We ran LAK on r2SCAN geometries on a Ga atom (bonded to 4 O at 1.81 to 1.88 Å) (the highest in coupling of 4 such) in underdense amorphous InGaZnO4 of density 5.24 g/cm³ (defect-free, melt-quenched sample 3) (remark: such values missed their lab check; a learned potential made the glass; the sign means little, as η is near 1) and found that its ⁷¹Ga C_Q is 14.3 MHz.